formula, space group, system, functional, remark, result
monoclinic (P21/c) HfO2 with Y on 6.25% of the cation sites and compensating vacancies on 1.56% of the O sites, -, "clamped to the polar phase's (111) plane at +2% biaxial strain, in its own lowest orientation, one quasi-random Hf30Y2O63 cell", r²SCAN+rVV10, -, mean Bader charge of Y 2.23 e; mean Bader charge of Hf 2.72 e; mean Bader charge of O -1.36 e
gas-phase reaction TaPhF4 → TaF4 + Ph, -, -, PBE0-D3(BJ), -, Ta-C distance to the leaving ligand in the reactant 2.117 Å; total Wiberg-Mayer bond order to the leaving ligand 0.91; relaxed force constant of the bond that breaks 247 N/m; Bader charge on the leaving ligand in the reactant -0.35 e; electronic dissociation energy to unrelaxed fragments 394 kJ/mol
Ni(PF₃)⁻ formation through loss of neutral CO in DEA to gaseous Ni(CO)(PF₃), -, -, r²SCAN-D4//ωB97X-D3(BJ), not checked against measurements, thermochemical threshold energy at 0 K 1.25 eV
gaseous Hf(NMe2)2(OH)2⁺, -, "doublet, cation of: bis(dimethylamido)dihydroxohafnium", ωB97X-D3(BJ), -, O-Hf-O angle 126 degrees
amorphous phosphosilicate with a 1:8 phosphorus-to-silicon atom ratio (represented by Si₃₂P₄O₇₄), -, one H2O molecule, r²SCAN+rVV10, "not checked against measurements; the glass is a bond-switching model; in some cells a lower path may be missing, or one of the path's saddles is unconfirmed, so the barrier may be too low", "barrier to permeation (highest point of the easiest path through the glass, relative to the free gas, median over 5 cells) 0.13 eV; barrier to permeation with zero-point energy (highest point of the easiest path through the glass, relative to the free gas, median over 5 cells) 0.24 eV; barrier to diffusion (highest point of the easiest path through the glass, relative to the lowest site, median over 5 cells) 0.77 eV; barrier to diffusion with zero-point energy (highest point of the easiest path through the glass, relative to the lowest site, median over 5 cells) 0.76 eV"
a-InGaZnO₄ (cooling rate 3 K/ps), -, "O atom (bonded to 3 In and 1 Zn; 2.87 Å from the defect) at interstitial H (charge +1; as a hydroxyl; nearest metals Zn at 2.4 Å, Zn at 2.4 Å, In at 2.5 Å, Ga at 2.6 Å and Ga at 2.9 Å)", r2SCAN meta-GGA, such values missed their lab check; a learned potential made the glass; includes a lasting rearrangement of the glass, quadrupole coupling C_Q of ¹⁷O 0.95 MHz; field-gradient asymmetry η 0.70
SiO2 on Si0.75Ge0.25(001) strained to Si, -, "Si dangling bond (backed by two Si and one Ge, a model of the Pb1 centre) near the interface, 1.0 Å into the Si0.75Ge0.25 from interface 1, total charge 0, reaction: Si-H + H2O → Si-OH + H2", HISS, one path at one site in one model; the products have a lower arrangement; not checked against measurements, energy of the final state relative to the neutral passivated site alone and H2O in the gas 0.59 eV
Pd, Fm-3m, "intrinsic stacking fault on (111), under 2% tensile biaxial strain in the plane", LDA on r²SCAN geometries, not checked against measurements, fault energy 202 mJ/m²
a 3-layer stack of InSe in AbbA BccB CaaC stacking, -, "sites lettered from the bottom, anions in capitals", rev-vdW-DF2 with spin-orbit coupling, not checked against measurements, share of the conduction band minimum on layer 2 from the bottom 36 %; share of the conduction band minimum on layer 3 from the bottom 34 %
a-GaZnO (Ga:Zn = 1:1), -, "Zn atom (neighbours O at 1.91, 1.92, 2.01 and 2.02 Å; nearest metal Ga at 2.94 Å; 3.72 Å from the defect) at an O vacancy holding one H (charge 0; as H on metal; the missing O was bonded to 2 Ga and 2 Zn; nearest metals Ga at 1.8 Å, Ga at 1.8 Å, Zn at 2.3 Å, Zn at 2.3 Å and Zn at 3.5 Å)", LAK on r²SCAN geometries, a learned potential made the glass; this form is never the stable one in HSE06, net s spin on the atom (in its PAW sphere) 0.003 electrons; net p spin on the atom (in its PAW sphere) 0.003 electrons; net d spin on the atom (in its PAW sphere) 0.002 electrons
free-standing h-BN monolayer with one B vacancy and one P atom on its surface, -, -, HSE06-D3(BJ) on r²SCAN+rVV10 geometries, barely checked against measurements, "binding energy (at its deepest site, against the free atom, positive if bound) 11.06 eV; energy relative to an adatom on the pristine sheet (at its deepest site) -10.89 eV"
α-quartz SiO2, P3221, "S on O's site next to interstitial Na, charge -1", r2SCAN meta-GGA, -, Bader charge of O (one atom 3.3 Å from the defect's centre) -1.64 e; Bader charge of O (one atom 3.5 Å from the defect's centre) -1.64 e; Bader charge of O (one atom 3.8 Å from the defect's centre) -1.64 e; Bader charge of O (one atom 4.1 Å from the defect's centre) -1.64 e; Bader charge of O (one atom 4.4 Å from the defect's centre) -1.65 e; Bader charge of Si (one atom 4.4 Å from the defect's centre) 3.03 e
AlMe2(OiPr) adsorbed on bare Mo(110), -, "coverage 0.89 per nm², reacted: split into AlC4H10O (on Mo) and CH3 (on Mo), 1 Al-C bond opened", vdW-DF2, "the same calculation in r2SCAN+rVV10 missed its lab check; counts from the monomer, though the vapour can be largely dimers; other products may be lower", reactive adsorption energy from the gas (negative if exothermic) -1.67 eV
β-Si₃N₄(0001) with 6.0 OH/nm² and 6.0 NH/nm², -, "reaction [C4H12NSi]* + Ru(tmm)(CO)3 → [C4H12NSi]Ru(tmm)(CO)2* + CO (Ru(tmm)(CO)3 = tricarbonyl(trimethylenemethane)ruthenium) at a full inhibitor layer of bis(dimethylamino)dimethylsilane (bound by SiMe2(NMe2)2 + H* → SiC4H12N* + C2H7N; 2.0 per nm²), less one molecule per cell,, cell footprint 1.50 nm², gas pressure set to 10 Pa", transition-state theory on HSE06-D3(BJ)//r²SCAN+rVV10, not checked against measurements; an unconfirmed saddle; the slab has a lower form; with estimated vibrations, log10 of the rate constant of the reaction from the adsorbed state in s⁻¹ (250 °C) -11.7
[In(C₃H₁₁N₂)(OH)(H₂O)₄]3+ in water, -, "octahedral, singlet, ligand bound by 1 amine N, protonated at amine N; ligand, in any protonation state: 1,3-diaminopropane", ωB97M-V/SMD//B3LYP-D4 with 12 explicit outer waters, -, total intrinsic atomic orbital charge on the outer waters 0.67 e
the reaction SiCl* → Cl* + Si* on Si-terminated C49-TiSi2(021) (axes a < c < b), -, -, harmonic transition-state theory on RPBE//rev-vdW-DF2, -, "log10 of the forward rate constant in s⁻¹ (200 °C) 4.3; log10 of the forward rate constant in s⁻¹ (300 °C) 5.7; log10 of the forward rate constant in s⁻¹ (400 °C) 6.7; log10 of the backward rate constant in s⁻¹ (300 °C, per site at unit coverages) 6.3"